DFT results

- Ti3Nb2Pt (space group Cmmm): r²SCAN unscreened intraband plasma energy 4.08 eV, minimum principal-axis bare plasma energy ħω_p,min 3.92 eV, energy of the lowest plasmon mode 11.30 eV, localized surface plasmon resonance quality factor −ε1/ε2 at 633 nm 0.23, percentage of solar radiation absorbed by an opaque slab 34 %, luminous transmittance of a 10 nm thick film 18 %